Simulation summary

* cubic HfOS (hafnium oxysulfide) (space group P2_13), under uniaxial strain of +1.5% in the [001] direction: PBEsol atomic volume 15.1 Å^3/atom
* rhombohedral Ga6Al2P5Sb3 (space group R3m), +0.8% (11-20) biaxial strain: PET-OMAD-S (machine-learned potential) atomic volume 23.4 Å^3/atom
* orthorhombic Fe2Pd3Pt2Ni (space group Amm2): EAM (force field) atomic volume 13.5 Å^3/atom
* orthorhombic Mn5FeC2 (space group Pmn2_1), at 4 gigapascals: SevenNet-l3i5 (machine-learned potential) atomic volume 9.1 Å^3/atom
* tetragonal ordered NiS0.5Se0.5 (space group P-4m2): PBEsol atomic volume 16.7 Å^3/atom
* tetragonal Fe2Co5Ni (space group I4/mmm): BEEF-vdW atomic volume 11.2 Å^3/atom
* trigonal YLuN2 (space group P-3m1), +2.4% (0001) biaxial strain: WC atomic volume 14.3 Å^3/atom
* monoclinic Y3Ru2Zn4 (space group C2/m), +1% (001) biaxial strain: PET-OMat-S (machine-learned potential) atomic volume 19.9 Å^3/atom